Calculated properties

formula	case	theory	result
isolated Ti⁰–Ta⁰ atom pair	unrestricted formalism, lowest electronic state obtained	scalar-relativistic r2SCAN	⟨S**2⟩ at r = 0.7 Å 0.75; ⟨S**2⟩ at r = 0.8 Å 0.76; ⟨S**2⟩ at r = 0.9 Å 0.75; ⟨S**2⟩ at r = 1 Å 0.75; ⟨S**2⟩ at r = 1.1 Å 0.76; ⟨S**2⟩ at r = 1.2 Å 0.75
isolated He⁰–Ag⁰ atom pair	unrestricted formalism, lowest electronic state obtained	scalar-relativistic r2SCAN	⟨S**2⟩ at r = 0.3 Å 0.76; ⟨S**2⟩ at r = 0.35 Å 0.76; ⟨S**2⟩ at r = 0.4 Å 0.76; ⟨S**2⟩ at r = 0.45 Å 0.76; ⟨S**2⟩ at r = 0.5 Å 0.76; ⟨S**2⟩ at r = 0.6 Å 0.75
isolated Cu⁰–Hf⁰ atom pair	unrestricted formalism, lowest electronic state obtained	scalar-relativistic r2SCAN	⟨S**2⟩ at r = 0.8 Å 3.76; ⟨S**2⟩ at r = 0.9 Å 3.77; ⟨S**2⟩ at r = 1 Å 3.77; ⟨S**2⟩ at r = 1.1 Å 3.77; ⟨S**2⟩ at r = 1.2 Å 3.78; ⟨S**2⟩ at r = 1.3 Å 3.79
pair of neutral Ga atoms in vacuum	unrestricted formalism, lowest electronic state obtained	scalar-relativistic r2SCAN	⟨S**2⟩ at r = 2 Å 2.01; ⟨S**2⟩ at r = 2.2 Å 2.01